First-principles data

r2SCAN gives an In atom (bonded to 6 O; 3.49 Å from the defect) at an O vacancy holding one H (charge +1; as H on metal; the missing O was bonded to 1 In, 1 Ga and 2 Zn; nearest metals Ga at 1.9 Å, In at 2.3 Å, Zn at 2.6 Å, Zn at 3.1 Å and In at 3.6 Å) in a-InGaZnO4 (remark: not checked against measurements; a learned potential made the glass; includes a lasting rearrangement of the glass; without the cell's charged background, about 0.2 eV higher per unit of positive charge; with the core hole its sign may differ) an initial-state indium 1s core-electron binding energy minus its mean value in the film without defects of -0.03 eV and an initial-state In 1s core-level binding energy shift relative to the same atom in the defect-free structure of 0.12 eV.
r2SCAN gives an In atom (bonded to 5 O; 3.80 Å from the defect) at interstitial H (charge -1; as H on metal; nearest metals Ga at 1.8 Å, In at 2.0 Å, Zn at 2.5 Å, In at 3.1 Å and Ga at 3.2 Å) in amorphous In-Ga-Zn-O (In:Ga:Zn = 2:1:1) (remark: not checked against measurements; a learned potential made the glass; usually not the lowest form at this charge; without the cell's charged background, about 0.2 eV higher per unit of positive charge; with the core hole its sign may differ) an initial-state indium 1s core-electron binding energy minus its mean value in the film without defects of -0.17 eV and an initial-state In 1s core-level binding energy shift relative to the same atom in the defect-free structure of 0.03 eV.
r2SCAN gives an In atom (bonded to 5 O; to 6 O without the defect; 3.22 Å from the defect) at interstitial H (charge -1; as H on metal; nearest metals In at 1.8 Å, In at 2.3 Å, In at 2.5 Å, In at 2.5 Å and In at 3.2 Å) in a-In2O3 (remark: not checked against measurements; a learned potential made the glass; usually not the lowest form at this charge; without the cell's charged background, about 0.2 eV higher per unit of positive charge; with the core hole its sign may differ) an initial-state indium 1s core-electron binding energy minus its mean value in the film without defects of 0.41 eV and an initial-state In 1s core-level binding energy shift relative to the same atom in the defect-free structure of 0.34 eV.
r2SCAN gives an In atom (bonded to 6 O and 1 H; to 7 O without the defect; 2.17 Å from the defect) at interstitial H (charge -1; as H on metal; nearest metals In at 1.8 Å, In at 2.2 Å, Ga at 2.6 Å, In at 2.8 Å and In at 3.4 Å) in amorphous In-Ga-Zn-O (In:Ga:Zn = 3:1:1) (remark: not checked against measurements; a learned potential made the glass; usually not the lowest form at this charge; includes a lasting rearrangement of the glass; without the cell's charged background, about 0.2 eV higher per unit of positive charge; with the core hole its sign may differ) an initial-state indium 1s core-electron binding energy minus its mean value in the film without defects of 0.36 eV and an initial-state In 1s core-level binding energy shift relative to the same atom in the defect-free structure of 0.01 eV.